Computed values

At the PBEsol+D3(BJ) level, a (101) film of Bi2O2Te (about 8 Å thick (on the ordered crystal's own axes)) shows a computed E_g^dir of 1.127 eV.

At the r2SCAN meta-GGA level, a (0001) slab of A-type Lu2O3 (11.5 Å thick film) shows an ionization potential of 6.96 eV.